Calculated properties

Q: What does PBEsol at r²SCAN's lattice give for the N–C complex (N_O–C_O) in ordered Hf0.5Zr0.5O2 in Pc (polar orthorhombic phase, Hf and Zr in alternate (001) planes, charge +3, at a 4-fold site of O and a 3-fold site of O, C1 symmetry, local vibrational mode: the 3rd highest of 3) (remark: its lab check passed, but had no case like this; the structure may be metastable in r2SCAN; may lie within the host's longitudinal optical band)?
A: The harm. freq. is 797 cm^-1.

Q: What does rev-vdW-DF2 give for the band of the antisymmetric C-H stretch of CH2 bonded to C and three Ru (one mode per cell) at the reacting site before the step Et* → CH2=CH2* + H* (earlier: Et is adsorbed alone) on bare ruthenium (0001) substrate (in-plane cell area of 1.0 nm²) (remark: such values missed their lab check in r2SCAN+rVV10)?
A: The harm. freq. is 2351 cm^-1.

Task: estimate the rev-vdW-DF2 result for the band of the O-H stretch of weakly hydrogen-bonded OH bonded to Ga (one mode per cell) at the reacting site before the step O-H* + TiCl4 → O-TiCl3* + HCl on amorphous InGaZnO4 with 6.9 OH per nm² (1.2 nm² cell) (remark: such values missed their lab check in r2SCAN+rVV10; one small patch, and a learned potential made the glass).
Answer: harm. freq. 3661 cm^-1

Q: What does PBEsol give for the band of the antisymmetric C-H stretch of CH3 bonded to C (mixed with the antisymmetric C-H stretch of CH2 bonded to C and Zn; 2 modes per cell) at the reacting site after the step O-SiMe3* + ZnEt2 → O-ZnEt* + SiMe3Et (earlier: SiMe3(NMe2) binds at O-H and loses NMe2 as HNMe2) on hydroxylated α-Al2O3(0001) with a bridging OH density of 15.3 nm⁻² (in-plane cell area of 1.4 nm²) (remark: such values missed their lab check in r2SCAN+rVV10; another conformer than in r2SCAN+rVV10; the product may have lower forms)?
A: The ω_harm (intensity-weighted mean) is 2977 cm^-1.

Task: estimate the PBEsol at r²SCAN's lattice result for the Cu–C complex (Cu_i–C_Si) in alpha-quartz silica in P3221 (charge 0, C1 symmetry, local vibrational mode: the 2nd highest of 3, mainly a stretch of O-C) (remark: its lab check passed, but had no case like this).
Answer: harm. freq. 1384 cm^-1

Task: estimate the r²SCAN result for the Si–Ge complex (Si_La–Ge_La) in A-lanthanum oxide (charge 0, C1 but nearly Cs symmetry, local vibrational mode: the 4th highest of 4 found about its light atoms) (remark: its lab check passed, but had no case like this).
Answer: harm. freq. 774 cm^-1 and harmonic frequency with the defect's ²⁸Si replaced by ³⁰Si 768 cm^-1

Q: What does RPBE at r²SCAN's lattice give for the Li–Fe complex (Li_i–Fe_Ga) in wurtzite gallium nitride in P63mc (charge 0, Cs symmetry, local vibrational mode: the highest of 6)?
A: The harm. freq. is 783 cm^-1.

Q: What does PBEsol at r²SCAN's lattice give for the Li–Al complex (Li_Zn–Al_Zn) in wurtzite zinc oxide in P63mc (charge 0, Cs symmetry, local vibrational mode: the 2nd highest of 10) (remark: its lab check passed, but had no case like this)?
A: The harm. freq. is 661 cm^-1.

Q: What does PBEsol give for the band of the bend of SiH bonded to three Ir (the higher in wavenumber of 2 such; one mode per cell) at the reacting site after the step SiH2Cl* → SiH2* + Cl* (earlier: SiH2Cl2 dissociates at its bond to Cl) on bare iridium (111) substrate (in-plane cell area of 1.0 nm²) (remark: such values missed their lab check in r2SCAN+rVV10; one H had left the Si atom beforehand, which the equation doesn't show; the product may have lower forms)?
A: The harm. freq. is 566 cm^-1.

Q: What does r²SCAN+rVV10 give for the band of the Ge-H stretch of GeH bonded to Ge and two Si (one mode per cell) at the reacting site before the step O-H* + Hf(NMe2)4 → O-Hf(NMe2)3* + HNMe2 on Si0.5Ge0.5(100), with OH on each dimer's Si and H on its Ge, on alternate sides of the row (1.2 nm² cell) (remark: one random arrangement of the alloy)?
A: The harm. freq. is 2035 cm^-1, the Morse-corrected vibrational frequency is 1954 cm^-1 and the harmonic wavenumber after deuteration (H → D) is 1449 cm^-1.

Q: What does HSE06 at r²SCAN's lattice give for the O–C complex (O_P–C_P) in ZB indium phosphide (charge 0, Cs symmetry, local vibrational mode: the 2nd highest of 6) (remark: the structure may be metastable in r2SCAN)?
A: The harmonic mode frequency ω (64-site supercell, Brillouin zone sampled at one point) is 535 cm^-1.

Q: What does r²SCAN+rVV10 give for a gain peak (mostly the symmetric Si-H stretch of SiH3 bonded to Ge) in the infrared difference spectrum (after less before, reacting groups only, field normal to the surface, 20 cm-1 line width) of the step SiH3CH3(g) → SiH3* + CH3* (at the two atoms of one dimer (bare Si and bare Ge)) on otherwise H-covered Si(001)-2×1 (2.4 nm² cell) (remark: the product may have lower forms)?
A: The harm. freq. is 2198 cm^-1.

Q: What does rev-vdW-DF2 give for the band of the antisymmetric Mo-O stretch of O bonded to C and three Mo (one mode per cell) at the reacting site before the step OMe* → H2C=O* + H* (earlier: OMe is adsorbed alone) on bare molybdenum (110) substrate (in-plane cell area of 1.1 nm²) (remark: such values missed their lab check in r2SCAN+rVV10)?
A: The harm. freq. is 319 cm^-1.

Task: estimate the RPBE at r²SCAN's lattice result for the F–B complex (F_O–B_Be) in bromellite (beryllium oxide) (charge -2, C1 symmetry, local vibrational mode: the only one, mainly a stretch of O-B) (remark: its lab check passed, but had no case like this; may lie within the host's longitudinal optical band).
Answer: harmonic mode frequency ω (104-site supercell, Brillouin zone sampled at one point) 1095 cm^-1

Task: estimate the r²SCAN result for the H–vacancy complex (H_i–Va_Ga) in zinc-blende gallium arsenide (charge -2, C3v symmetry, local vibrational mode: the 2nd highest of 2, a bend or wag of H across its bond to As, 2-fold degenerate).
Answer: harm. freq. 529 cm^-1, harmonic mode frequency ω (64-site supercell, Brillouin zone sampled at one point) 537 cm^-1 and harmonic vibrational frequency of the deuterated defect (H → D) 383 cm^-1

Task: estimate the r²SCAN result for Si on Ga's site next to a vacancy of Ga in zinc-blende GaP in F-43m (charge -2, Cs symmetry, local vibrational mode: the highest of 4, mainly a stretch of P-Si).
Answer: harm. freq. 475 cm^-1, harmonic mode frequency ω (64-site supercell, Brillouin zone sampled at one point) 483 cm^-1 and harmonic frequency with the defect's ²⁸Si replaced by ³⁰Si 466 cm^-1

Q: What does HSE06 give for N substituting for S in molybdenite (molybdenum disulfide) in P63/mmc (2H polytype, at the measured lattice, charge -1, C3v symmetry, local vibrational mode: the 3rd highest of 3, mostly of atoms other than the defect's N, in a phonon gap) (remark: its lab check passed, but had no case like this)?
A: The harm. freq. is 264 cm^-1.

Q: What does r²SCAN give for Al on In's site next to Si on In's site in bixbyite In2O3 in Ia-3 (charge +1, C1 symmetry, local vibrational mode: the 8th highest of 8 found about its light atoms, mostly of atoms other than the defect's Si and Al, in a phonon gap) (remark: its lab check passed, but had no case like this; the structure may be metastable in r2SCAN; the defect has a further local mode, which wasn't calculated; may lie within the host's longitudinal optical band)?
A: The harm. freq. is 275 cm^-1.

Task: estimate the rev-vdW-DF2 result for the band of the twist of CH2 bonded to C and Si (mixed with the rock of CH3 bonded to C; the higher in wavenumber of 2 such; one mode per cell) at the reacting site after the step O-H* + Si(nPr)Cl3 → O-Si(nPr)Cl2* + HCl on hydroxylated monoclinic HfO2(-111), with 2.3 terminal OH and 2.3 bridging OH per nm² (1.3 nm² cell) (remark: such values missed their lab check in r2SCAN+rVV10; the product may have lower forms).
Answer: harm. freq. 1201 cm^-1

Q: What does HSE06 at r²SCAN's lattice give for the H–Ga complex (H_i–Ga_Sb) in zinc-blende gallium antimonide in F-43m (charge -1, Cs but nearly C3v symmetry, local vibrational mode: the highest of 5, an asymmetric Ga-H-Ga stretch) (remark: rough, as the stretch pulls hard on its neighbours)?
A: The harmonic mode frequency ω (64-site supercell, Brillouin zone sampled at one point) is 1922 cm^-1.

Q: What does rev-vdW-DF2 give for the band of the Mo-Cl stretch of Cl bonded to Mo (one mode per cell) at the reacting site after the step MoO2Cl2 → MoO2Cl* + Cl* on bare nickel (111) substrate (in-plane cell area of 0.8 nm²) (remark: such values missed their lab check in r2SCAN+rVV10; the product may have lower forms)?
A: The harm. freq. is 404 cm^-1.

Q: What does HSE06 at r²SCAN's lattice give for the Si–Si complex (Si_C–Si_C) in 4H-silicon carbide (4H polytype, charge +1, Cs symmetry, local vibrational mode: the 2nd highest of 3, in a phonon gap) (remark: its lab check passed, but had no case like this)?
A: The harm. freq. is 666 cm^-1.

Q: What does r²SCAN give for the N–Al complex (N_O–Al_Zr) in m-zirconia (charge +2, at a 3-fold site of O, C1 symmetry, local vibrational mode: the only one) (remark: its lab check passed, but had no case like this)?
A: The harm. freq. is 985 cm^-1, the harmonic frequency ω with nitrogen-15 substituted for the defect's nitrogen-14 atom is 967 cm^-1 and the harmonic frequency ω with an O atom 1.42 Å away from the defect's N labeled as ¹⁸O instead of ¹⁶O is 971 cm^-1.